DFT results

At the DFT-r2SCAN level, Ca on Zr's site next to Si on Zr's site in monoclinic ZrO2 (space group P21/c) shows a metastable (-/2-) double acceptor level above the valence band of 0.64 eV. According to DFT-r2SCAN, the Ba-Sn pair (Ba_Hf–Sn_Hf) in m-hafnium oxide (remark: some electrons of Ba_Hf–Sn_Hf(-4) may be the host's own; the host may rearrange around Ba_Hf–Sn_Hf(-4)) has a metastable (3-/4-) transition level above the valence band of 3.96 eV.